Computed values

BaLaFeO4 (I4mm) was studied in r²SCAN+U, where its electron mass (in the ab plane) equals 11 m_e and its electron mass (along c) equals 4.2 m_e.

BNaO3Sr (P21/c, #14) was studied in r²SCAN, where its electron mass (at 13° from the normal to the ab plane) equals 0.39 m_e, its electron mass (at 13° from a) equals 0.70 m_e and its electron mass (along b) equals 0.76 m_e.

Within r²SCAN, AgO5VZr (C2/c, #15) is found to have an electron mass (at 17° from the normal to the bc plane) of 0.97 m_e, an electron mass (along b) of 1.3 m_e and an electron mass (at 17° from c) of 3.0 m_e.

CaAuBr4 (P21/c) was studied in r²SCAN+rVV10, where its electron mass (at 30° from [101]) equals 4.4 m_e, its electron mass (along b) equals 17 m_e and its electron mass (at 12° from [10−1]) equals 22 m_e.

Within r²SCAN+rVV10, Rb2Ag2PaSe4 (C2/m) is found to have an electron mass (at 6° from c) of 3.1 m_e, an electron mass (along b) of 3.6 m_e and an electron mass (at 6° from the normal to the bc plane) of 21 m_e.

Within r²SCAN, Ca3Li2NpO6 (C2/m, #12) is found to have an electron mass (along a) of 29 m_e.

Within r²SCAN+rVV10, Fr2Mg2Te3 (C2/m, #12) is found to have an electron mass (at 8° from a) of 0.22 m_e, an electron mass (along b) of 0.24 m_e and an electron mass (at 8° from the normal to the ab plane) of 0.25 m_e.

Within r²SCAN+rVV10, ErRb2TbTe4 (P2/m, #10) is found to have an electron mass (along b) of 0.42 m_e, an electron mass (at 3° from a) of 0.44 m_e and an electron mass (at 3° from the normal to the ab plane) of 0.73 m_e.